Nb2Ru5Ti3 (No. 123), (110) surface plane, 8.7 Å thick
functional: HSE06
remark: doubtful: it includes the strain energy of another functional's geometry
surface energy σ: 2.57 J m-2

Cs4BeP2 (R-3m), (11-20) surface, 14.9 Å film
functional: HSE06
surface energy σ: 0.24 J m-2

Al4PAsSb2 (P3m1), (11-20) surface, 8.3 Å film
functional: PBEsol
surface energy σ: 0.55 J m-2

ordered InAs0.5Sb0.5 (No. 26), (110) surface plane, 7.7 Å thick
functional: PBEsol
surface energy σ: 0.41 J m-2

AlCo8 (No. 139), (101) surface plane, 9.4 Å thick
functional: HSE06
remark: doubtful: it includes the strain energy of another functional's geometry
surface energy σ: 1.98 J m-2

Al3Nb2Pt (No. 194), (10-10) surface plane, 9.0 Å thick
functional: HSE06
remark: doubtful: it includes the strain energy of another functional's geometry
surface energy σ: 2.10 J m-2

ClNdTe (No. 129), (001) surface plane, 8.0 Å thick
functional: PBEsol
surface energy σ: 0.45 J m-2

Al4Si (No. 87), (110) surface plane, 13.2 Å thick
functional: r2SCAN
surface energy σ: 1.07 J m-2

Al2FeRh3 (No. 123), (101) surface plane, 8.4 Å thick
functional: r2SCAN
surface energy σ: 2.53 J m-2

W2MoGe2Si4 (I4mm), (110) surface, 9.1 Å film
functional: PBEsol
surface energy σ: 2.29 J m-2

Fe7Pt6 (No. 166), (10-11) surface plane, 8.1 Å thick
functional: PET-OMat-S (machine-learned potential)
surface energy σ: 1.94 J m-2

ordered Mg0.25Zn0.75Te (No. 156), (11-20) surface plane, 4.3 Å thick
functional: PBEsol
surface energy σ: 0.27 J m-2

BaCoCuF6 (No. 5), (100) surface plane, 5.6 Å thick
functional: PBEsol
surface energy σ: 0.30 J m-2

NaNiO2 (No. 14), (110) surface plane, 11.7 Å thick
functional: r2SCAN
surface energy σ: 1.35 J m-2

SrCaRhGa (R3m), (11-20) surface, 10.6 Å film
functional: rMS-RPBEl
remark: doubtful: it includes the strain energy of another functional's geometry
surface energy σ: 0.71 J m-2

Cd5Se3Te2 (R3m), (010) surface, 4.4 Å film
functional: SOGGA
remark: doubtful: it includes the strain energy of another functional's geometry
surface energy σ: 0.25 J m-2

Co4Sb2Sc (No. 136), (100) surface plane, 10.9 Å thick
functional: MACE-MPA-0 (machine-learned potential)
surface energy σ: 1.19 J m-2

Y3PtAu2In3 (P-62m), (10-10) surface, 6.6 Å film
functional: MACE-MPA-0 (machine-learned potential)
surface energy σ: 1.07 J m-2

La2AgSi3 (P-6m2), (11-20) surface, 4.2 Å film
functional: LDA
remark: doubtful: it includes the strain energy of another functional's geometry
surface energy σ: 1.31 J m-2

Au2CuSr (No. 166), (10-10) surface plane, 3.8 Å thick
functional: SevenNet-l3i5 (machine-learned potential)
surface energy σ: 0.75 J m-2

As2BaSe6Te2 (No. 2), (110) surface plane, 4.3 Å thick
functional: r2SCAN+SOC
remark: doubtful: it includes the strain energy of another functional's geometry
surface energy σ: 0.16 J m-2

Br2Yb (No. 58), (010) surface plane, 6.8 Å thick
functional: HSE06
surface energy σ: 0.22 J m-2

AsPdY (No. 62), (100) surface plane, 10.4 Å thick
functional: HISS+SOC
remark: doubtful: it includes the strain energy of another functional's geometry
surface energy σ: 1.48 J m-2

Sc4Ir2Pt (R-3m), (10-11) surface, 7.7 Å film
functional: r2SCAN-L
remark: doubtful: it includes the strain energy of another functional's geometry
surface energy σ: 1.65 J m-2